We ran r2SCAN on InMgSrGe2 (space group I-4m2) and found that its absorptive part of the interband relative permittivity at 3 eV is 19 and its absorptive part of the interband relative permittivity at 5 eV is 5.6.
We ran r2SCAN on Zn3CuLa2 (space group Fmmm) and found that its absorptive part of the interband relative permittivity at 3 eV is 6.7 and its absorptive part of the interband relative permittivity at 5 eV is 7.1.
We ran r2SCAN on SnPdBaGe2 (space group I4mm) and found that its absorptive part of the interband relative permittivity at 3 eV is 13 and its absorptive part of the interband relative permittivity at 5 eV is 7.5.
When GaPdEr (space group Pnma) is calculated with r2SCAN, the absorptive part of the interband relative permittivity at 0.5 eV is 75, the absorptive part of the interband relative permittivity at 0.75 eV is 61, the absorptive part of the interband relative permittivity at 1 eV is 36, the absorptive part of the interband relative permittivity at 1.25 eV is 26, the absorptive part of the interband relative permittivity at 1.5 eV is 20 and the absorptive part of the interband relative permittivity at 2 eV is 14.
When Y2Pt8Sb (space group Amm2) is calculated with r2SCAN, the absorptive part of the interband relative permittivity at 3 eV is 13 and the absorptive part of the interband relative permittivity at 5 eV is 7.0.
We ran r2SCAN on CuFe4Ta (space group F-43m) and found that its absorptive part of the interband relative permittivity at 3 eV is 16 and its absorptive part of the interband relative permittivity at 5 eV is 11.
When Rh3La2Ge (space group R-3m) is calculated with r2SCAN, the absorptive part of the interband relative permittivity at 3 eV is 16 and the absorptive part of the interband relative permittivity at 5 eV is 11.
When Sr2Au2In (space group P4/mbm) is calculated with r2SCAN, the absorptive part of the interband relative permittivity at 3 eV is 5.2 and the absorptive part of the interband relative permittivity at 5 eV is 4.9.
We ran r2SCAN on Ga6Mg6Ca (space group Immm) and found that its absorptive part of the interband relative permittivity at 0.5 eV is 175, its absorptive part of the interband relative permittivity at 0.75 eV is 97, its absorptive part of the interband relative permittivity at 1 eV is 50, its absorptive part of the interband relative permittivity at 1.25 eV is 36, its absorptive part of the interband relative permittivity at 1.5 eV is 26 and its absorptive part of the interband relative permittivity at 2 eV is 17.
When Ag2SbS3 (space group Imm2) is calculated with r2SCAN+rVV10, the absorptive part of the interband relative permittivity at 0.5 eV is 11, the absorptive part of the interband relative permittivity at 0.75 eV is 17, the absorptive part of the interband relative permittivity at 1 eV is 9.0, the absorptive part of the interband relative permittivity at 1.25 eV is 5.7, the absorptive part of the interband relative permittivity at 1.5 eV is 3.5 and the absorptive part of the interband relative permittivity at 2 eV is 2.2.
We ran r2SCAN on CoV3Ti2 (space group R-3m) and found that its absorptive part of the interband relative permittivity at 0.5 eV is 83, its absorptive part of the interband relative permittivity at 0.75 eV is 81, its absorptive part of the interband relative permittivity at 1 eV is 58, its absorptive part of the interband relative permittivity at 1.25 eV is 49, its absorptive part of the interband relative permittivity at 1.5 eV is 51 and its absorptive part of the interband relative permittivity at 2 eV is 27.
We ran r2SCAN on Zn6Ga (space group R-3) and found that its absorptive part of the interband relative permittivity at 3 eV is 9.5 and its absorptive part of the interband relative permittivity at 5 eV is 1.8.
When Y4SnTe2Se (space group P2/m) is calculated with r2SCAN+rVV10, the absorptive part of the interband relative permittivity at 0.5 eV is 16, the absorptive part of the interband relative permittivity at 0.75 eV is 11, the absorptive part of the interband relative permittivity at 1 eV is 6.9, the absorptive part of the interband relative permittivity at 1.25 eV is 6.2, the absorptive part of the interband relative permittivity at 1.5 eV is 6.3 and the absorptive part of the interband relative permittivity at 2 eV is 7.3.
When Cu2YCaSi2 (space group P-3m1) is calculated with r2SCAN, the absorptive part of the interband relative permittivity at 0.5 eV is 24, the absorptive part of the interband relative permittivity at 0.75 eV is 38, the absorptive part of the interband relative permittivity at 1 eV is 46, the absorptive part of the interband relative permittivity at 1.25 eV is 30, the absorptive part of the interband relative permittivity at 1.5 eV is 19 and the absorptive part of the interband relative permittivity at 2 eV is 12.
When Lu2Nb2O7 (space group Fd-3m) is calculated with r2SCAN, the absorptive part of the interband relative permittivity at 3 eV is 0.38 and the absorptive part of the interband relative permittivity at 5 eV is 4.5.
We ran r2SCAN on Y4GeCSb (space group Cmcm) and found that its absorptive part of the interband relative permittivity at 0.5 eV is 26, its absorptive part of the interband relative permittivity at 0.75 eV is 20, its absorptive part of the interband relative permittivity at 1 eV is 14, its absorptive part of the interband relative permittivity at 1.25 eV is 10, its absorptive part of the interband relative permittivity at 1.5 eV is 9.3 and its absorptive part of the interband relative permittivity at 2 eV is 12.